Simulation summary

r²SCAN run on Ge2Te3, aluminum at the germanium position (4-fold site) in a sheet, dopant: Al, 25% finished: density of electronic states g(E) within roughly 0.4 eV on either side of the Fermi level = 0.433 states/eV per atom
HSEsol run on Au3In4Sn2 (P-3m1) finished: density of electronic states g(E) within roughly 0.4 eV on either side of the Fermi level = 0.294 states/eV per atom
r²SCAN+SOC run on Al2Ni4TiSc (No. 123) finished: density of electronic states g(E) within roughly 0.4 eV on either side of the Fermi level = 0.644 states/eV per atom
r²SCAN+rVV10 run on B2 AlNi, hafnium at the nickel position, substitution level 1/16 finished: density of electronic states g(E) within roughly 0.4 eV on either side of the Fermi level = 0.519 states/eV per atom
r²SCAN+SOC run on PtPdCaGe2 (No. 67), silicon at the germanium position (5-fold site), substitution level 1/12 finished: density of electronic states g(E) within roughly 0.4 eV on either side of the Fermi level = 0.447 states/eV per atom
HSE run on Au6TiZr (No. 12), neutral zirconium vacancy, periodic cell with 32 atoms finished: density of electronic states g(E) within roughly 0.4 eV on either side of the Fermi level = 0.462 states/eV per atom
r²SCAN+rVV10 run on RuScC2 (No. 129) finished: density of electronic states g(E) within roughly 0.4 eV on either side of the Fermi level = 0.474 states/eV per atom
GGA-PBEsol run on PdCo4Zr (No. 216) finished: density of electronic states g(E) within roughly 0.4 eV on either side of the Fermi level = 1.282 states/eV per atom, spin polarisation near the Fermi level = -66.77 %, max. atomic spin moment ms = 1.471 μB
PBEsol+SOC run on permingeatite (Cu3SbSe4), molybdenum at the copper position (site 1 of 2), dopant: Mo, 16.7% finished: density of electronic states g(E) within roughly 0.4 eV on either side of the Fermi level = 0.341 states/eV per atom, cell spin magnetic moment = 0.741 μB, max. atomic spin moment ms = 0.558 μB, maximum magnitude of the site-projected orbital moment = 0.053 μB
HISS run on NbTi2C2N (No. 107) finished: density of electronic states g(E) within roughly 0.4 eV on either side of the Fermi level = 0.251 states/eV per atom
OFR2 run on Ca2Mg3Ga (R-3m), Zn substituting for Ga, 1 in 4 finished: density of electronic states g(E) within roughly 0.4 eV on either side of the Fermi level = 0.596 states/eV per atom
HSE run on beta′-Mg9Si5, gold at the silicon position (site 3 of 3), substitution level 1/10 finished: density of electronic states g(E) within roughly 0.4 eV on either side of the Fermi level = 0.190 states/eV per atom